1. orthorhombic BaSrCuSi3 in Fmmm, No. 69: DFT-r2SCAN bulk modulus 63 GPa